formula; case; functional; remark; result
reconstructed a-Al2O3 surface with OH, where Br has displaced OH at 0.9 per square nanometre; recoil ejection of Br from the surface, kick along the outward normal to the Br atom, which has 1 Br-Al bond to the surface and lies 0.55 Å below the highest atom, 1.11 nm² cell at 0 K, one trajectory after a recoil of 6.992 eV; r2SCAN molecular dynamics; "the fragment may still share charge with the slab where its flight was stopped; a learned potential made the glass"; "site-projected magnetic moment of the Br (atomic spheres) at 13.3 fs 0.00 μB; site-projected magnetic moment of the Br (atomic spheres) at 26.8 fs 0.00 μB; site-projected magnetic moment of the Br (atomic spheres) at 40.3 fs 0.00 μB; site-projected magnetic moment of the Br (atomic spheres) at 56.8 fs 0.00 μB; site-projected magnetic moment of the Br (atomic spheres) at 73.3 fs 0.00 μB; site-projected magnetic moment of the Br (atomic spheres) at 92.8 fs 0.00 μB"
Br-modified Ge(100) (3.1 Br atoms/nm² added to the clean p(2×2) buckled-dimer surface); recoil ejection of Br from the surface, kick along the outward normal to the Br atom, which has 1 Br-Ge bond to the surface and is outermost, 1.28 nm² cell at 0 K, one trajectory after a recoil of 3.893 eV; r2SCAN molecular dynamics; -; "site-projected magnetic moment of the Br (atomic spheres) at 17.31 fs 0.00 μB; site-projected magnetic moment of the Br (atomic spheres) at 38.36 fs 0.00 μB; site-projected magnetic moment of the Br (atomic spheres) at 64.44 fs 0.00 μB; site-projected magnetic moment of the Br (atomic spheres) at 97.89 fs 0.36 μB; site-projected magnetic moment of the Br (atomic spheres) at 133.89 fs 0.47 μB"